Simulation summary

According to r2SCAN meta-GGA, a neutral germanium antisite on the phosphorus site in Ca2Co4Ge3P (space group P4mm) (40-atom cell, from the pure elements) has an E_f of 1.25 eV.